Computed values

La2O3 with an amorphous structure, reaction La-O + HF → La-F + H-O of one molecule with one La-O bond, at one 2.48 Å bond picked as typical, with the attacked La bonded to 7 O, and the leaving O to 4 La at angles of 93°, 98° and 103° to the bond, in the product | r2SCAN+rVV10 (remark: a learned potential made the glass; other bonds change too; the molecule falls apart with no barrier; the attacked bond doesn't fully break) | separation between the La under attack and the departing O 2.89 angstrom | La···F separation of the attacked centre and the guest molecule's F 2.63 angstrom | distance between the attacking molecule's fluorine and the transferring hydrogen 1.49 angstrom | distance between the leaving O and the transferred H 0.99 angstrom